Computed values

evGW0@PBEsol run on calcium hexafluoroplumbate(IV) (space group Fm-3m), at 8 gigapascals finished: calculated band gap = 8.50 eV
TM run on Co3Si (space group P63/mmc), +3% biaxial strain in the (10-10) plane finished: volume = 10.5 Å³/atom
GGA-PBEsol run on Mg2LaS3 (space group P-3m1) finished: density of states within about 0.2 eV of the Fermi level = 0.282 states/eV per atom, shear modulus (Hill average) = 45.31 GPa, Young's modulus (Hill average) = 113.8 GPa, elastic constant C11 = 128.4 GPa, elastic constant C12 = 46.14 GPa, elastic constant C13 = 52.37 GPa
GGA-PBEsol run on C1 La1 Ni2 Sb1 (space group Cmcm) finished: volume = 16.4 Å³/atom
GGA-PBEsol run on Cd1 Hg2 Mg1 Se4 (space group I-42m) finished: volume = 28.0 Å³/atom
PET-OMAD-S (machine-learned potential) run on CsRbTe2 (space group Pmc21) finished: formation energy = -0.83 eV/atom
HLE17 run on Ba1 Ga4 O9 Sr2 (space group R32) finished: mean electron effective mass = 0.29 m_e
GFN1-xTB (tight binding) run on In2AlP2As (space group P3m1), +1% biaxial strain in the (0001) plane, other dimensions held finished: energy relative to the unstrained cell = 2.290 meV/atom, mean in-plane stress, positive in tension = 1.461 GPa
mTASK run on Zr2P2S (space group I4/mmm) finished: density of states within about 0.2 eV of the Fermi level = 0.143 states/eV per atom
DFT-LDA run on As7 Ga5 In2 (space group R3m) finished: calculated band gap = 0.00 eV
r²SCAN run on Cs5 P2 Rb1 (space group P3m1) (remark: without LO-TO splitting) finished: highest zone-center phonon frequency = 151 cm-1
r²SCAN run on As1 Cs3 S3 (space group R3m) finished: lowest optical phonon at the zone centre (negative if imaginary) = 39.85 cm⁻¹, mean electronic relative permittivity = 3.708, long-wavelength refractive index (mean over directions) = 1.926, birefringence (extraordinary less ordinary index) = -0.105